Simulation summary

Mo3IrBiO12 (#14) | r2SCAN | crystal density: 4.63 g/cm^3 | cohesive energy E_c: 5.33 eV atom⁻¹
CeNa2O3 (#12) | r2SCAN | ΔH_f: -2.67 eV atom⁻¹
Al3Th(221) surface (#221) | r2SCAN | electron work function: 3.74 eV
K3Sc3Te2Se4 (P-3m1) | r2SCAN+rVV10 | average volume per atom: 27.7 Å³ per atom
RbAlW2O8 (P-3m1) | r2SCAN | average volume per atom: 16.8 Å³ per atom
Mn2GeO4 (#55), point defect V_O^0, under oxygen-rich conditions | r2SCAN+U | ΔE_f: 4.80 eV
Al2MgSiN4 (#31) | r2SCAN | crystal density: 3.21 g/cm^3 | ΔE vs. competing phases: 4 meV per atom | cohesive energy E_c: 5.59 eV atom⁻¹
Be2HfZrTe2 (P-3m1) | r2SCAN+rVV10 | ΔH_f: 0.20 eV atom⁻¹
Mg2Ti3N2 (R-3m) | r2SCAN | ΔH_f: -1.15 eV atom⁻¹
La47Ni15CuC (Cm) | r2SCAN | computed band gap: 0.00 eV
Ti2Tl6O7 (#148) | DD-r2SCANH with spin-orbit coupling | bandgap difference (lowest direct − fundamental, DD-r2SCANH): 0.17 eV
FeMnVTi (#216) | r2SCAN | average formation energy E_f for a vacancy set: 1.80 eV
AlGaNi (#216) | r2SCAN | modulus of rigidity: 50 GPa | elastic modulus: 133 GPa
MoGa6Al7Sb6As7O (P1) | HSE06 | computed band gap: 0.62 eV
Ac2S3 (Pnma) | DD-r2SCANH with spin-orbit coupling | computed band gap: 2.55 eV
Ru2ThP2 (#154) | r2SCAN | average volume per atom: 17.8 Å³ per atom
NiV11O18 (P1) | r2SCAN | modulus of rigidity: 74 GPa | elastic modulus: 199 GPa
Cd2PI (#33) | r2SCAN | average volume per atom: 32.3 Å³ per atom
W7Ti2CsSi18N36(0001) surface (#187), slab: large | learned potential, on a structure that it relaxed and DFT didn't | E_ads(O) from an ML potential on its own relaxed geometry without DFT relaxation: 1.59 eV
Ni2B (#205) | r2SCAN | magnetization M: 0.00 μ_B/atom
BaTlI3 (#62) | r2SCAN | crystal density: 5.33 g/cm^3 | ΔE vs. competing phases: 4 meV per atom | cohesive energy E_c: 3.13 eV atom⁻¹
Nb2SrO3(001) surface (#139) | r2SCAN | γ_surf: 0.83 J m-2
Na2Pd2Sb (Cmce), (010) surface, slab: large | learned potential, on a structure that it relaxed and DFT didn't | E_ads(H) from an ML potential on its own relaxed geometry without DFT relaxation: -0.10 eV | MLIP adsorption energy of CO at the MLIP-relaxed geometry, without DFT relaxation: -0.63 eV | E_ads(H) − E_ads(CO) (ML potential energies and geometry, not DFT-relaxed): 0.53 eV
Ta3Hf2KN6 (#187) | r2SCAN | magnetization M: 0.00 μ_B/atom
ZnTa2HfC2 (#194) | r2SCAN | modulus of rigidity: 129 GPa | elastic modulus: 318 GPa
CsTiTa2S6 (P-62m) | r2SCAN | modulus of rigidity: 18 GPa | elastic modulus: 47 GPa
AuMn5Ag6F36 (#2) | r2SCAN+U | ΔH_f: -1.93 eV atom⁻¹
NaSiSe2 (P2/m) | r2SCAN+rVV10 | average volume per atom: 25.1 Å³ per atom
alpha-quartz-type GaAsO4 (#152) | r2SCAN+rVV10, averaged at 300 K | avg. m_h*: 12.68 m_e
Cd8Cu16PbSi7Te32 (#111) | HSEsol | ΔH_f: -0.28 eV atom⁻¹
AuGe6P6 (C2/m), (20-1) surface | r2SCAN | valence band maximum below the vacuum level: 5.75 eV
ZnHf(310) surface (#221) | PBEsol | electron work function: 4.04 eV